Calculations on gaseous IrFCl3 (name: trichlorofluoroiridium) with ωB97M-V without VV10//ωB97X-D3(BJ) (remark: not checked against measurements) yield a mean static electronic polarizability volume α′ of 14.0 Å3.
Calculations on Ba3Hg10In in Immm (r2SCAN structure, axes a < b < c) with DFT-r2SCAN yield a G/A (ballistic) across (111) of 0.281 ×10¹⁵ S/m².